Within PBEsol, GdS (Fm3̄m, #225) is found to have a density of states within about 0.4 eV of the Fermi level of 0.851 states/eV per atom and a largest spin moment on one atom of 6.723 μB. NaTaSO2 (P4/mmm) was studied in LDA (remark: doubtful), where its hole mass (harmonic mean over directions) equals 0.447 m_e. BaAlSn (P6̄m2, #187) (in the BaAlGe lattice) was studied in PET-MAD-S 1.6 (machine-learned potential), where its elastic constant C44 equals 38.45 GPa, its Poisson's ratio (Hill average) equals 0.278, its longitudinal speed of sound in a polycrystal equals 4.689 km/s, its transverse speed of sound in a polycrystal equals 2.601 km/s and its elastic Debye temperature equals 283.0 K. Cu₂PtWO₆ (R3̄, #148) was studied in PET-OMat-S (machine-learned potential), where its bulk modulus equals 187 GPa. Within PBEsol, W₂Nb₃ (Fmmm, #69) (-1% isotropic strain within the (001) plane) is found to have a longest distance from W to its first shell of neighbours of 3.206 Å and a strain normal to the (001) plane of 1.185 %. TaSbS₅ (I4mm, #107) was studied in MACE-MPA-0 (machine-learned potential), where its volume equals 35.5 Å³/atom. In the lab, AlP (F-43m) shows a formation enthalpy of -166.5 kJ/mol (single crystal, 298 K). zinc-blende AlP (F-43m) was studied in r²SCAN, where its formation energy equals -0.75 eV/atom. MgTiCo6C2 (P4/mmm) was studied in r²SCAN, where its volume equals 10.4 Å³/atom.